Relaxed structures from a DFT study of Ni on Si's site at the 90° Shockley partial in Si (Fd-3m)

They can include metastable forms and reference structures, such as a clean host or a free molecule. Learned potentials proposed many of the starting structures, and made any amorphous part.

The defect in the dipole's cell (NiSi575, charge +2), relaxed in r2SCAN:
576
Lattice="18.8433 -18.9121 -0.0004 21.0148 18.9121 -0.0003 0 0 15.3992" pbc="T T T"
Si 16.454 -12.983 0.04
Si 23.08 -12.991 0.049
Si 18.671 -12.2 0.038
Si 25.256 -12.154 0.043
Si 11.931 -9.843 0.025
Si 18.638 -9.836 -0.001
Si 7.475 -6.658 0.048
Si 9.705 -5.789 0.045
Si 30.738 3.393 0.032
Si 30.724 5.804 0.026
Si 32.953 6.672 0.037
Si 26.265 9.037 0.004
Si 21.79 9.845 0
Si 28.496 9.855 0.026
Si 15.157 12.186 0.042
Si 21.753 12.209 0.039
Si 17.337 13.005 0.041
Si 23.971 12.991 0.048
Si 21.002 -16.153 0.099
Si 16.56 -15.345 0.078
Si 9.695 -3.374 0.068
Si 31.803 -2.871 0.094
Si 5.066 -2.753 0.107
Si 35.362 2.767 0.082
Si 8.647 2.893 0.132
Si 4.341 3.565 0.103
Si 17.227 15.359 0.094
Si 23.866 15.354 0.091
Si 19.411 16.161 0.096
Si 37.943 -0.39 0.171
Si 2.473 0.399 0.187
Si 35.692 0.411 0.217
Si 4.731 -0.397 0.258
Si 31.428 -0.58 0.395
Si 9.087 0.615 0.534
Si 29.232 -0.384 1.317
Si 11.36 0.626 1.426
Si 15.757 -0.394 1.695
Si 13.151 -3.473 1.826
Si 19.922 -3.533 1.842
Si 26.461 -3.532 1.832
Si 15.452 -2.74 1.824
Si 22.165 -2.732 1.844
Si 22.545 -0.393 1.815
Si 18.024 0.394 1.762
Si 24.881 0.366 1.822
Si 18.299 2.745 1.82
Si 25.029 2.724 1.84
Si 11.777 2.909 1.786
Si 27.332 3.405 1.844
Si 20.538 3.543 1.833
Si 13.991 3.599 1.804
Si 14.052 5.94 1.848
Si 15.295 -9.832 1.926
Si 21.949 -9.836 1.923
Si 28.516 -9.793 1.874
Si 17.526 -9.05 1.919
Si 24.147 -9.024 1.916
Si 30.719 -6.754 1.876
Si 17.564 -6.684 1.88
Si 24.175 -6.672 1.881
Si 13.085 -5.854 1.879
Si 19.798 -5.895 1.876
Si 26.382 -5.886 1.861
Si 28.637 -2.699 1.903
Si 27.369 5.813 1.888
Si 20.641 5.906 1.871
Si 29.604 6.628 1.944
Si 16.259 6.708 1.868
Si 22.876 6.688 1.88
Si 9.685 6.802 1.865
Si 29.612 9.033 1.949
Si 16.277 9.055 1.91
Si 22.905 9.055 1.919
Si 11.894 9.834 1.873
Si 25.137 9.834 1.928
Si 18.477 9.855 1.918
Si 17.687 -16.14 2.015
Si 19.891 -15.351 2.016
Si 13.094 -13.008 1.966
Si 19.782 -12.991 1.97
Si 15.319 -12.203 1.959
Si 21.984 -12.196 1.966
Si 10.815 -9.025 1.952
Si 10.827 -6.621 1.957
Si 6.32 -5.892 1.979
Si 32.899 -5.948 1.97
Si 32.818 -3.611 2.044
Si 6.243 -3.518 2.019
Si 34.967 -2.752 2.027
Si 8.465 -2.652 2.029
Si 31.971 2.679 1.987
Si 5.437 2.765 2.038
Si 34.189 3.534 1.991
Si 7.568 3.658 2.044
Si 7.505 5.99 1.974
Si 18.435 12.212 1.961
Si 25.11 12.209 1.966
Si 20.637 13.001 1.969
Si 20.524 15.36 2.014
Si 22.728 16.148 2.022
Si 1.398 -0.403 2.107
Si 39.002 0.408 2.1
Si 34.63 -0.402 2.166
Si 5.801 0.417 2.208
Si 32.363 0.345 2.296
Si 8.083 -0.316 2.394
Si 12.379 -0.306 3.419
Ni 28.565 0.052 3.404
Si 14.675 0.406 3.594
Si 12.026 -2.648 3.742
Si 19.11 -0.399 3.689
Si 26.133 -0.416 3.726
Si 21.376 0.4 3.694
Si 28.497 2.398 3.669
Si 15.002 2.752 3.721
Si 17.226 3.539 3.745
Si 10.773 3.758 3.735
Si 18.635 -9.839 3.849
Si 25.22 -9.826 3.845
Si 14.167 -9.048 3.846
Si 20.852 -9.047 3.843
Si 27.416 -9.046 3.799
Si 14.197 -6.666 3.808
Si 20.889 -6.684 3.806
Si 27.41 -6.725 3.788
Si 29.619 -6.025 3.791
Si 16.452 -5.901 3.798
Si 23.107 -5.881 3.803
Si 29.607 -3.711 3.784
Si 16.557 -3.536 3.755
Si 23.232 -3.52 3.774
Si 18.82 -2.75 3.756
Si 25.461 -2.72 3.767
Si 21.635 2.754 3.753
Si 23.901 3.528 3.756
Si 17.327 5.899 3.788
Si 23.987 5.894 3.798
Si 10.777 6.063 3.779
Si 26.243 6.648 3.8
Si 12.995 6.749 3.774
Si 19.544 6.696 3.797
Si 26.265 9.038 3.845
Si 12.994 9.072 3.796
Si 19.573 9.058 3.838
Si 15.192 9.848 3.836
Si 21.79 9.844 3.846
Si 21.002 -16.155 3.949
Si 16.547 -15.35 3.931
Si 16.448 -12.987 3.891
Si 23.078 -12.995 3.898
Si 18.666 -12.203 3.889
Si 25.253 -12.161 3.891
Si 11.929 -9.849 3.875
Si 7.476 -6.661 3.897
Si 9.706 -5.791 3.894
Si 9.696 -3.375 3.917
Si 31.694 -2.774 3.944
Si 35.345 2.761 3.938
Si 30.725 3.378 3.872
Si 30.719 5.794 3.872
Si 32.948 6.663 3.885
Si 28.497 9.851 3.875
Si 15.152 12.186 3.882
Si 21.753 12.208 3.887
Si 17.333 13.007 3.889
Si 23.971 12.99 3.895
Si 17.223 15.361 3.939
Si 23.866 15.353 3.939
Si 19.407 16.162 3.945
Si 5.066 -2.754 3.956
Si 37.922 -0.393 4.032
Si 2.474 0.397 4.038
Si 8.648 2.893 3.982
Si 4.34 3.562 3.953
Si 30.979 -0.494 4.094
Si 4.732 -0.398 4.108
Si 35.658 0.404 4.087
Si 9.091 0.615 4.384
Si 11.363 0.627 5.275
Si 28.594 -0.65 5.42
Si 15.755 -0.393 5.543
Si 24.751 0.367 5.525
Si 22.463 -0.392 5.604
Si 18.021 0.394 5.604
Si 11.778 2.909 5.634
Si 27.335 3.38 5.584
Si 28.515 -9.796 5.723
Si 30.722 -6.775 5.717
Si 17.557 -6.691 5.729
Si 24.144 -6.714 5.735
Si 26.349 -5.967 5.724
Si 13.083 -5.855 5.728
Si 19.79 -5.901 5.724
Si 26.392 -3.64 5.699
Si 13.15 -3.474 5.675
Si 19.905 -3.539 5.686
Si 28.604 -2.966 5.736
Si 15.451 -2.74 5.672
Si 22.142 -2.737 5.682
Si 18.297 2.745 5.667
Si 25.015 2.718 5.667
Si 20.535 3.543 5.675
Si 13.992 3.599 5.652
Si 27.364 5.795 5.695
Si 14.052 5.94 5.695
Si 20.64 5.906 5.717
Si 16.259 6.708 5.715
Si 22.874 6.69 5.722
Si 9.684 6.799 5.715
Si 11.897 9.818 5.72
Si 13.078 -13.02 5.817
Si 19.776 -12.999 5.82
Si 15.307 -12.214 5.809
Si 21.977 -12.209 5.816
Si 21.935 -9.854 5.774
Si 15.288 -9.84 5.776
Si 17.52 -9.057 5.768
Si 24.132 -9.055 5.768
Si 10.813 -9.03 5.801
Si 10.826 -6.624 5.807
Si 6.32 -5.892 5.827
Si 32.889 -5.937 5.795
Si 32.802 -3.592 5.841
Si 31.925 2.664 5.834
Si 34.158 3.518 5.847
Si 7.505 5.988 5.824
Si 29.599 6.616 5.788
Si 29.61 9.025 5.798
Si 16.277 9.055 5.755
Si 22.904 9.056 5.765
Si 25.136 9.834 5.771
Si 18.476 9.854 5.765
Si 18.434 12.212 5.807
Si 25.11 12.209 5.812
Si 20.637 12.999 5.816
Si 17.683 -16.145 5.863
Si 19.887 -15.357 5.864
Si 6.244 -3.519 5.867
Si 8.466 -2.653 5.878
Si 34.952 -2.749 5.861
Si 39.001 0.406 5.945
Si 5.437 2.763 5.888
Si 7.569 3.656 5.894
Si 20.523 15.358 5.859
Si 22.727 16.146 5.87
Si 1.398 -0.405 5.955
Si 34.468 -0.42 5.965
Si 32.1 0.291 6.054
Si 5.804 0.416 6.056
Si 8.086 -0.316 6.243
Si 12.38 -0.305 7.269
Si 27.895 0.338 7.421
Si 14.675 0.409 7.444
Si 19.102 -0.398 7.535
Si 25.647 -0.409 7.523
Si 21.365 0.403 7.533
Si 27.418 -6.747 7.65
Si 29.639 -6.075 7.647
Si 16.45 -5.902 7.648
Si 16.554 -3.536 7.604
Si 23.182 -3.543 7.62
Si 18.816 -2.75 7.605
Si 25.398 -2.761 7.61
Si 12.026 -2.647 7.591
Si 28.375 2.668 7.588
Si 15.001 2.755 7.572
Si 21.627 2.756 7.597
Si 17.225 3.539 7.593
Si 23.892 3.532 7.588
Si 10.775 3.757 7.585
Si 17.327 5.898 7.636
Si 23.984 5.897 7.64
Si 10.778 6.062 7.629
Si 26.243 6.642 7.628
Si 12.998 6.744 7.625
Si 19.543 6.695 7.644
Si 12.996 9.066 7.647
Si 16.443 -12.993 7.739
Si 23.076 -12.999 7.748
Si 18.661 -12.209 7.737
Si 25.252 -12.168 7.743
Si 11.926 -9.85 7.725
Si 18.628 -9.846 7.699
Si 25.219 -9.834 7.699
Si 20.843 -9.057 7.693
Si 27.419 -9.064 7.656
Si 14.164 -9.049 7.696
Si 7.475 -6.661 7.746
Si 14.196 -6.667 7.658
Si 20.872 -6.696 7.657
Si 23.084 -5.899 7.654
Si 9.706 -5.791 7.743
Si 29.648 -3.775 7.661
Si 30.715 3.377 7.741
Si 30.71 5.793 7.731
Si 32.941 6.663 7.738
Si 26.264 9.033 7.683
Si 19.572 9.058 7.685
Si 21.789 9.844 7.693
Si 15.191 9.852 7.678
Si 28.496 9.851 7.722
Si 15.148 12.193 7.715
Si 21.753 12.208 7.734
Si 17.331 13.008 7.733
Si 23.971 12.99 7.742
Si 21.001 -16.158 7.797
Si 16.541 -15.356 7.776
Si 9.696 -3.375 7.767
Si 31.763 -2.872 7.816
Si 5.067 -2.755 7.805
Si 37.88 -0.397 7.845
Si 35.336 2.757 7.778
Si 8.65 2.892 7.832
Si 4.339 3.559 7.802
Si 17.216 15.364 7.779
Si 23.867 15.352 7.786
Si 19.401 16.161 7.785
Si 2.477 0.396 7.883
Si 35.59 0.39 7.874
Si 4.735 -0.399 7.956
Si 31.272 -0.595 8.157
Si 9.093 0.614 8.235
Si 29.047 -0.642 9.145
Si 11.367 0.626 9.127
Si 15.755 -0.393 9.393
Si 26.417 -3.602 9.535
Si 13.151 -3.472 9.525
Si 19.892 -3.541 9.54
Si 28.628 -2.912 9.537
Si 15.451 -2.739 9.523
Si 22.124 -2.739 9.54
Si 22.383 -0.386 9.487
Si 18.02 0.395 9.456
Si 24.622 0.412 9.461
Si 18.296 2.747 9.517
Si 24.969 2.755 9.529
Si 11.779 2.91 9.486
Si 20.533 3.545 9.525
Si 27.265 3.5 9.519
Si 13.993 3.602 9.506
Si 21.938 -9.85 9.624
Si 15.289 -9.837 9.626
Si 28.519 -9.806 9.579
Si 17.519 -9.056 9.618
Si 24.136 -9.047 9.617
Si 30.737 -6.795 9.582
Si 17.553 -6.691 9.58
Si 24.155 -6.703 9.582
Si 13.084 -5.853 9.578
Si 19.784 -5.903 9.576
Si 26.36 -5.937 9.564
Si 14.051 5.945 9.551
Si 20.639 5.907 9.566
Si 27.336 5.873 9.574
Si 29.595 6.633 9.645
Si 16.26 6.708 9.564
Si 22.873 6.691 9.57
Si 9.686 6.792 9.568
Si 29.61 9.036 9.65
Si 16.276 9.057 9.6
Si 22.903 9.057 9.613
Si 11.903 9.804 9.578
Si 25.136 9.833 9.615
Si 18.477 9.853 9.614
Si 17.681 -16.145 9.707
Si 19.886 -15.357 9.711
Si 13.086 -13.013 9.667
Si 19.776 -12.998 9.668
Si 15.312 -12.209 9.659
Si 21.977 -12.207 9.665
Si 10.813 -9.024 9.651
Si 10.827 -6.62 9.657
Si 32.913 -5.975 9.659
Si 6.319 -5.892 9.676
Si 32.851 -3.643 9.722
Si 6.243 -3.519 9.717
Si 34.981 -2.753 9.723
Si 8.466 -2.653 9.728
Si 31.952 2.668 9.696
Si 5.436 2.761 9.738
Si 34.175 3.528 9.695
Si 7.569 3.653 9.744
Si 7.505 5.984 9.675
Si 18.433 12.211 9.653
Si 25.109 12.208 9.659
Si 20.636 12.998 9.663
Si 20.521 15.359 9.704
Si 22.726 16.144 9.715
Si 1.386 -0.407 9.788
Si 38.983 0.402 9.765
Si 34.596 -0.407 9.864
Si 5.803 0.414 9.906
Si 32.315 0.327 10.011
Si 8.085 -0.316 10.093
Si 12.386 -0.305 11.123
Si 28.041 0.327 11.103
Si 25.754 -0.396 11.323
Si 14.685 0.407 11.3
Si 25.419 -2.739 11.445
Si 12.029 -2.646 11.443
Si 19.08 -0.396 11.402
Si 21.327 0.411 11.417
Si 28.402 2.666 11.421
Si 15.006 2.753 11.423
Si 17.23 3.54 11.447
Si 10.775 3.756 11.437
Si 18.634 -9.84 11.548
Si 25.221 -9.829 11.547
Si 20.849 -9.05 11.543
Si 27.419 -9.052 11.503
Si 14.167 -9.046 11.546
Si 14.196 -6.665 11.509
Si 20.88 -6.689 11.505
Si 27.421 -6.733 11.492
Si 29.64 -6.05 11.492
Si 16.449 -5.9 11.5
Si 23.094 -5.888 11.5
Si 29.651 -3.748 11.477
Si 16.551 -3.536 11.457
Si 23.199 -3.53 11.465
Si 18.811 -2.75 11.462
Si 21.612 2.763 11.456
Si 23.871 3.551 11.459
Si 17.328 5.901 11.488
Si 23.974 5.914 11.499
Si 10.779 6.061 11.483
Si 19.547 6.693 11.498
Si 26.224 6.685 11.502
Si 12.995 6.751 11.484
Si 12.994 9.076 11.516
Si 19.573 9.056 11.537
Si 26.256 9.062 11.545
Si 15.198 9.837 11.535
Si 21.791 9.841 11.546
Si 21 -16.157 11.645
Si 16.555 -15.347 11.627
Si 16.451 -12.985 11.589
Si 23.077 -12.997 11.597
Si 18.668 -12.203 11.587
Si 25.253 -12.164 11.592
Si 11.928 -9.844 11.575
Si 7.476 -6.655 11.597
Si 9.707 -5.787 11.594
Si 9.697 -3.372 11.618
Si 35.356 2.766 11.631
Si 30.731 3.393 11.587
Si 30.718 5.805 11.579
Si 32.949 6.67 11.587
Si 28.496 9.86 11.575
Si 15.164 12.17 11.579
Si 21.752 12.206 11.585
Si 17.341 13.002 11.588
Si 23.971 12.985 11.593
Si 23.864 15.35 11.636
Si 17.238 15.357 11.636
Si 19.419 16.16 11.64
Si 31.78 -2.882 11.66
Si 5.064 -2.755 11.654
Si 37.944 -0.392 11.711
Si 2.464 0.395 11.725
Si 8.649 2.892 11.683
Si 4.339 3.56 11.651
Si 4.726 -0.399 11.801
Si 35.695 0.411 11.753
Si 31.339 -0.6 12.013
Si 9.091 0.614 12.085
Si 29.081 -0.604 12.925
Si 11.364 0.625 12.976
Si 15.761 -0.393 13.256
Si 22.436 -0.383 13.325
Si 18.03 0.394 13.332
Si 24.698 0.408 13.28
Si 11.779 2.908 13.336
Si 27.281 3.498 13.35
Si 28.516 -9.793 13.428
Si 17.559 -6.686 13.43
Si 24.164 -6.691 13.429
Si 30.719 -6.741 13.45
Si 13.085 -5.852 13.429
Si 19.792 -5.898 13.426
Si 26.369 -5.917 13.408
Si 26.439 -3.579 13.373
Si 13.152 -3.471 13.377
Si 19.906 -3.536 13.39
Si 28.648 -2.868 13.365
Si 15.454 -2.739 13.378
Si 22.142 -2.732 13.386
Si 18.297 2.747 13.375
Si 24.987 2.754 13.373
Si 20.535 3.543 13.391
Si 13.994 3.598 13.355
Si 14.054 5.939 13.401
Si 20.64 5.906 13.425
Si 27.344 5.872 13.417
Si 16.261 6.708 13.418
Si 22.874 6.689 13.436
Si 9.685 6.802 13.418
Si 11.892 9.844 13.44
Si 13.094 -13.005 13.516
Si 19.782 -12.993 13.519
Si 15.32 -12.203 13.509
Si 21.982 -12.2 13.516
Si 15.294 -9.832 13.475
Si 21.944 -9.843 13.473
Si 17.525 -9.051 13.468
Si 10.815 -9.021 13.502
Si 24.141 -9.036 13.465
Si 10.828 -6.618 13.507
Si 32.917 -5.98 13.509
Si 6.318 -5.89 13.528
Si 31.969 2.68 13.54
Si 34.188 3.538 13.544
Si 7.505 5.99 13.525
Si 29.6 6.637 13.494
Si 29.612 9.039 13.499
Si 16.279 9.055 13.461
Si 22.903 9.056 13.471
Si 25.135 9.835 13.482
Si 18.479 9.852 13.467
Si 18.437 12.21 13.51
Si 25.108 12.21 13.517
Si 20.639 12.998 13.517
Si 17.691 -16.14 13.56
Si 19.893 -15.352 13.562
Si 32.862 -3.654 13.565
Si 6.241 -3.517 13.567
Si 34.99 -2.754 13.569
Si 8.465 -2.652 13.578
Si 39.013 0.409 13.638
Si 5.435 2.764 13.588
Si 7.567 3.657 13.594
Si 20.526 15.358 13.562
Si 22.729 16.145 13.571
Si 1.404 -0.404 13.651
Si 34.649 -0.401 13.699
Si 32.391 0.348 13.835
Si 5.796 0.415 13.753
Si 8.08 -0.316 13.941
Si 28.077 0.338 14.884
Si 12.378 -0.306 14.972
Si 14.672 0.407 15.149
Si 25.803 -0.388 15.175
Si 27.424 -6.708 15.342
Si 16.455 -5.898 15.35
Si 23.102 -5.88 15.348
Si 16.562 -3.533 15.308
Si 23.217 -3.522 15.314
Si 18.827 -2.747 15.314
Si 25.439 -2.726 15.289
Si 12.025 -2.648 15.293
Si 19.135 -0.398 15.263
Si 21.417 0.397 15.289
Si 28.41 2.674 15.255
Si 15.002 2.752 15.274
Si 21.637 2.753 15.312
Si 17.225 3.54 15.299
Si 23.901 3.523 15.322
Si 10.774 3.757 15.285
Si 17.327 5.899 15.34
Si 10.778 6.062 15.33
Si 12.996 6.749 15.327
Si 25.226 -9.817 15.397
Si 14.17 -9.043 15.396
Si 20.853 -9.045 15.392
Si 27.423 -9.034 15.353
Si 14.2 -6.662 15.359
Si 20.888 -6.684 15.355
Si 29.619 -5.959 15.366
Si 29.631 -3.623 15.363
Si 23.988 5.891 15.357
Si 26.244 6.646 15.367
Si 19.544 6.696 15.35
Si 12.995 9.074 15.354
Si 19.573 9.058 15.389
Si 15.194 9.848 15.39
